Task: estimate the ωB97M-V/SMD//B3LYP-D4 result for the aqueous cleavage of the Si-Si bond of Si(OH)2-Si on an edge of a ten-atom cage cut from silicon and capped with H, as on a (100) face (a cluster model of silicon) by HF (3 further explicit waters, etchant at 1 mol/L, associative path) (remark: this method missed its lab check).
Answer: G_rel of the reactant complex (RC) at 25 °C, with the infinitely separated reactants set to zero 14.1 kJ mol⁻¹, free energy of TS1 with respect to the isolated reactants at 25 °C (Si–F formation with 2 H transfers) 55.3 kJ mol⁻¹, Gibbs energy change from the separated reactants to the first intermediate (adduct) at 25 °C 53.5 kJ mol⁻¹, ΔG(separated reactants → Int2) at 25 °C, with the bond cleaved and a new substituent on the central atom 43.0 kJ mol⁻¹, ΔG‡ of TS3 (step with 2 H transfers) with respect to the separated reactants at 25 °C 47.4 kJ mol⁻¹ and G(product complex) − G(separated reactants) at 25 °C -92.0 kJ mol⁻¹